DFT results

When a neutral B-site vacancy (site 2 of 4) in trigonal GaB<sub>2</sub>P<sub>3</sub> [P3m1] (48-atom cell, from the pure elements) is calculated with PET-OMAD-S (machine-learned potential), the ΔE<sub>f</sub> is 3.29 eV. When the (010) surface of Ca2GaGeAs [P21/m] (8.3 Å film) is calculated with LDA, the surface energy is 0.91 J/m2. When MgPt2Ga [I4/mmm] is calculated with PBEsol, the average DOS within approximately ±0.4 eV of the Fermi level is 0.244 states/eV per atom. We ran HSE06 on the (101) surface of AgCu4Zn5 [P4/mmm] (11.2 Å film) and found that its computed band-gap energy is 0.00 eV.